First-principles data

| Compound | Space group | System | Method | Remark | Result |
|---|---|---|---|---|---|
| orthorhombic N3Sc2Y | Cmcm | (100)-oriented surface, 17.1 Å thick film | PBEsol | - | conduction band minimum below the vacuum level 2.7 eV |
| lapieite (CuNiS3Sb) | - | (010)-oriented surface, 11.1 Å thick film | PBEsol | - | E_surf 0.7 J m⁻² |
| triclinic AgGaP2S5Se | P1 | - | MACE-MPA-0+D3(BJ) (machine-learned potential) | - | B_0 33 GPa |
| MgLa2HfO6 | R-3 | (11-20) surface, 11.4 Å film | vdW-DF-C09 | - | conduction band minimum below the vacuum level 1.8 eV |
| hexagonal C2N2NbTa3 | P-6m2 | (11-20)-oriented surface, 4.5 Å thick film | N12 | doubtful: it includes the strain energy of another functional's geometry | E_surf 3.1 J m⁻² |
| γ-iron disilicide | - | (110)-oriented surface, 5.7 Å thick film | r²SCAN | - | density of states within about 0.2 eV of the Fermi energy 0.657 states/eV per atom |
| Ni3AuSn6 | R-3m | (11-20) surface, 8.5 Å film | r²SCAN | - | E_surf 0.8 J m⁻² |
| tetragonal AgPS4Zn | I-4 | (100)-oriented surface, 8.5 Å thick film | GAM | - | ionisation energy 6.1 eV |